According to PBE, Mg6TeSeO12 in #148 (remark: doubtful: it includes the strain energy of another functional's geometry) has an energy relative to the composition-weighted average of Mg3TeO6 and Mg3SeO6 in their R-3 forms of 10.62 meV atom⁻¹.